DFT results

A neutral Al-on-P antisite in Al3GaP4 in P-43m (32-atom cell, from the pure elements) was studied in PBE, where its energy of formation equals 4.05 eV.
Within PET-OMAD-S (machine-learned potential), a neutral Sc vacancy in ScN in I4/mmm (under -3% of biaxial strain in the (001) plane, 32-atom cell, N-rich) is found to have an energy of formation of 5.50 eV.
Neutral antisite phosphorus on the aluminum sublattice (next to 4 P) in GaAl₅AsP₅ in Pmm2 (24-atom cell, from the pure elements) was studied in SevenNet-l3i5 (machine-learned potential), where its energy of formation equals 2.38 eV.
Neutral antisite selenium on the sulfur sublattice (site 2 of 3) in ordered ZnS₀.₆Se₀.₄ in Cm (30-atom cell, from the pure elements) was studied in revTPSS (remark: doubtful: it includes the strain energy of another functional's geometry), where its energy of formation equals 0.27 eV.
Within TPSS, a neutral P-on-Ta antisite in TaNbP4 in Cm (36-atom cell, from the pure elements) (remark: doubtful: it includes the strain energy of another functional's geometry) is found to have an energy of formation of 4.35 eV.
Within PBE, a neutral mercury vacancy (site 3 of 3) in ordered Hg₀.₅Zn₀.₅S in P3m1 (36-atom cell, from the pure elements) is found to have an energy of formation of 2.18 eV.
Within PBEsol, neutral antisite selenium on the tellurium sublattice (site 3 of 3) in Cd₆SSe₂Te₃ in P3m1 (36-atom cell, from the pure elements) is found to have an energy of formation of -0.44 eV.
A neutral Zn vacancy (next to 2 S and 2 Te) in Zn4SSeTe2 in Amm2 (32-atom cell, from the pure elements) was studied in PET-OMat-S (machine-learned potential), where its energy of formation equals 2.11 eV.